Simulation summary

crystal  symmetry  system  functional  remark  result
ZnGaInO₄  P2/m, No. 10  O-Hf pair (Oᵢ–Hf_In), Ga and Zn ordered in rows, charge -1, on the O site with 1 Zn at 1.98 Å and 3 In at 2.15 to 2.17 Å and the In site with 6 O at 2.15 to 2.21 Å, atom: O with 1 Hf at 2.04 Å, 2 Zn at 2.04 to 2.58 Å, 1 In at 2.06 Å and 4 O at 2.40 to 2.55 Å, part of the defect  HSE06 ΔSCF on r2SCAN geometries  such values missed their lab check  O 1s core-level shift with respect to the site-averaged pristine bulk value -1.82 eV
α-cristobalite SiO2(101) with 4.9 single silanols per nm²  -  O atom (in a molecule with no bond to the surface; bonded to C and Si; one of 2 alike) of intact adsorbed (3-aminopropyl)triethoxysilane, coverage 0.61 per nm²  r2SCAN ΔSCF on r2SCAN+rVV10 geometries  not checked against measurements  core-level O 1s binding-energy shift (relative to O bonded to C and Si in gaseous APTES) 0.10 eV; initial-state part of the O 1s shift (relative to O bonded to C and Si in gaseous APTES) 0.71 eV; final-state (screening) part of the O 1s shift (relative to O bonded to C and Si in gaseous APTES) -0.61 eV